C-for-O substitution in a monoclinic HfO2(010) stack with TiN(001) electrodes on both sides and 7.5 extra O per nm², 1.0 Å from the terminating plane of the electrode at interface 1, local bonding 1 Hf + 1 Ti, density per area 9.4×10¹³ cm⁻² by DFT-r2SCAN (remark: one site in one model; the defect moves or rebonds away from this site; only its sign was checked against measurements) -> electron injection barrier shift (positive = EWF increase) -0.14 eV
Cl on O's site in a stack of orthorhombic Hf0.5Zr0.5O2 between W(001) electrodes with 6.0 more O per nm², 1.5 Å from the electrode's outer plane at interface 1, at a site bonded to 1 W + 2 Zr, 7.5×10¹³ per cm² by DFT-HSE06 (remark: one site in one model; the defect moves or rebonds away from this site; only its sign was checked against measurements) -> electron injection barrier shift (positive = EWF increase) -0.02 eV
Al on W's site in a stack of monoclinic HfO2(010) between W(110) electrodes, in the electrode's outer plane at interface 1, at a site bonded to 2 O + 8 W, 9.4×10¹³ per cm² by DFT-HSE06 (remark: one site in one model; includes another atom's leaving its site; another form of the defect shifts it differently; includes a wider rearrangement of the stack; only its sign was checked against measurements) -> electron injection barrier shift (positive = EWF increase) 0.09 eV
N vacancy in a stack of orthorhombic Hf0.5Zr0.5O2 between TiN(111) electrodes with 5.6 more O per nm², depth in electrode 3.5 Å (from interface 1), coordination 6 Ti, sheet density 6.3×10¹³ cm⁻² by DFT-PBEsol (remark: one site in one model; the oxide holds a little charge at the Fermi level; only its sign was checked against measurements) -> electron injection barrier shift (positive = EWF increase) -0.01 eV